Simulation summary

an optimally tuned hybrid (PBE-based, with a spin-orbit correction) run on BaCu2SnSe4 (P3121) finished: calculated optimally tuned hybrid-functional separation between the lowest direct gap and the fundamental gap = 0.00 eV
strained cells' levels (r2SCAN, without spin-orbit coupling) run on HgZn4S5 (R3m) finished: hole deformation potential Ξh = 2.8 eV
HSE06 hybrid DFT run on CdSb2F8 (C2/c), carriers: electrons finished: HSE06 electron effective mass along the lightest direction = 0.603 mₑ, me* (HSE06, heaviest direction) = 1.70 mₑ, assured HSE06 electron DOS effective mass = 1.00 mₑ, Nv*K* (electrons, HSE06) = 1.1, assured HSE06 conduction-band complexity factor = 1.1, min[E_CB2(k) − E_CB1(k)] for k near the CBM (HSE06) = 0.18 eV
HSE06 hybrid DFT run on Ca4HfN4 (P-1) finished: density of states effective mass of holes calculated with the HSE06 hybrid functional = 2.92 mₑ, valence-band Nv*K* at the HSE06 level = 1.2, smallest eigenvalue of the HSE06 hole effective mass tensor = 1.45 mₑ, HSE06 hole effective mass along the heaviest direction = 8.75 mₑ, smallest HSE06-calculated vertical energy distance from the hole band to the next band near the VB edge = 0.10 eV, assured valence-band Fermi surface complexity factor Nv*K* from HSE06 = 1.2
r2SCAN meta-GGA run on W2Mo3Si3 (Ibam), (031)-oriented surface finished: E_surf = 2.63 J m⁻²
strained cells' levels (r2SCAN, without spin-orbit coupling) run on Ba2CuScO4 (P4/mmm) finished: conduction-band deformation potential = 2.0 eV
r2SCAN meta-GGA run on CaCdSi2P4 (I-4) finished: net magnetic moment μ = 0.00 μB per atom
r2SCAN meta-GGA run on Nb4V2Si5 (Ibam) finished: atomic volume = 14.6 Å³/atom
r2SCAN meta-GGA run on D019 Ti3In (P63/mmc), substrate: TiN(111) finished: strain ε at the optimal simple lattice match with TiN(111) = 1.4 %, strain ε of the best symmetry-retaining coincidence lattice with TiN(111) = 1.4 %, misfit strain for the best simple symmetry-preserving match to TiN(111) = 1.4 %, minimum coincidence cell area A_min on TiN(111) for misfit up to 2% = 31 Å²
r2SCAN, harmonic run on Y6UO12 (R-3) finished: maximum phonon frequency (r2SCAN) = 730 1/cm, lowest cell-doubling phonon frequency (r2SCAN, negative if imaginary) = 65 1/cm, upper edge divided by lower edge of the lowest-frequency gap in the r2SCAN phonon spectrum (set to 1 without a gap) = 1.08, r2SCAN harmonic volumetric specific heat at 298 K = 2.359 MJ/(m³·K)
r2SCAN meta-GGA run on Ag2Al2TeS3 (C2) finished: lattice thermal conductivity along the a axis at 300 K from the Boltzmann transport equation with r2SCAN = 0.82 W/m-K, κL along b at 300 K (r2SCAN, phonon BTE) = 0.75 W/m-K, c-axis phonon thermal conductivity κph at T = 300 K (Boltzmann transport equation, r²SCAN meta-GGA) = 0.83 W/m-K, cutoff MFP giving half of the total lattice thermal conductivity at 300 K by the BTE with the r2SCAN meta-GGA = 10.2 nm, r2SCAN-BTE orientationally averaged lattice thermal conductivity at 300 K in the isotopically pure limit = 0.79 W/m-K, 4-phonon to total scattering rate ratio for heat-carrying modes (phonon BTE, r2SCAN, 300 K) = 23.0 %
r2SCAN+rVV10 run on BaLaO (P4/nmm) finished: D_calc = 4.21 g/cm3, energy relative to competing phases = 52 meV per atom, atomisation energy per atom = 5.14 eV atom⁻¹, DOS(EF) = 0.62 per eV per atom
r2SCAN's bands fitted to HSE06's (with spin-orbit coupling) run on CaMg2Bi2 (P-3m1) finished: Eg used (HSE06+SOC) = 0.46 eV
the Bethe-Salpeter equation (on r2SCAN's bands) run on Rb4MgCl6 (R-3c) finished: BSE binding energy of the lowest singlet exciton = 0.990 eV, ΔEST = 115.5 meV, oscillator strength of the first bright exciton along its strongest polarization direction = 5.4 per nm³, total oscillator strength of the first bright excitonic transition = 3.59 per nm³, energy of the first non-dark singlet exciton relative to the lowest singlet = 41 meV, energy of the first bright exciton relative to the lowest singlet exciton = 41 meV
r2SCAN meta-GGA run on LiMg3Zn (Cmcm), (151)-oriented surface finished: electron work function = 3.90 eV
the Boltzmann equation for a metal (r2SCAN, scaled by Ziman's formula, with PBEsol's spin-orbit correction) run on Sc5GeTe4 (I4/m) finished: phonon-limited resistivity at 77 K from the Ziman formula (r2SCAN, including any spin-orbit correction) = 7.06 μΩ·cm